DFT results

crystal & space group & system & functional & result \\
\hline
cubic NbMnFeAl & F$\bar{4}$3m, cubic & Ta$_\text{Nb}$, 1/8 substitution & r2SCAN & density of states within about 0.4 eV of the Fermi level 0.549 states/eV per atom; spin polarisation near the Fermi level -18.33 %; net spin moment of the cell 39.71 μB; largest spin moment on one atom 3.491 μB \\
1T-TaS2 & P-3m1 & Cr substituting for Ta, 25% Cr & r²SCAN+rVV10 & density of states within about 0.4 eV of the Fermi level 0.311 states/eV per atom; spin polarisation near the Fermi level -6.03 %; net spin moment of the cell 2.544 μB; largest spin moment on one atom 2.680 μB \\
orthorhombic HfRhAs & Pnma, orthorhombic & Ga$_\text{As}$, 1/8 substitution & TM & density of states within about 0.4 eV of the Fermi level 0.420 states/eV per atom \\
tetragonal Hf$_{2}$Si & I4/mcm, tetragonal & - & optB88-vdW & density of states within about 0.4 eV of the Fermi level 0.460 states/eV per atom \\
Sr2Pd5Au5 & Pmmm & Ag substituting for Au (12-fold site), 1 in 10 & HSE06 & density of states within about 0.4 eV of the Fermi level 0.244 states/eV per atom \\
rhombohedral Zr$_{4}$O & R$\bar{3}$, rhombohedral & - & r²SCAN+SOC & density of states within about 0.4 eV of the Fermi level 0.612 states/eV per atom \\
trigonal NbS & P$\bar{3}$m1, trigonal & - & r2SCAN & density of states within about 0.4 eV of the Fermi level 0.604 states/eV per atom \\
Pd9Te16N2 & R3m & far pair & PBEsol & density of states within about 0.4 eV of the Fermi level 0.528 states/eV per atom; interaction energy of the pair (negative for attraction) -0.117 eV \\